* ordered WS1.25Te0.75 in #6, at 3 GPa: SevenNet-0+D3(BJ) (machine-learned potential) cell volume per atom 19.0 Å^3/atom